CuMgS2 (space group P-6m2, hexagonal) by PBE+D3(BJ) => formation energy -0.62 eV per atom
RuAl2 (space group I4/mmm, tetragonal) by LDA => formation energy -0.66 eV per atom
Ti3AlSi2 (space group P6_3/mmc, hexagonal) by r2SCAN (remark: doubtful: it includes the strain energy of another functional's geometry) => formation energy -0.30 eV per atom
In2GaAlP4 (space group Cm, monoclinic) by PBEsol (remark: doubtful: it includes the strain energy of another functional's geometry) => formation energy -0.34 eV per atom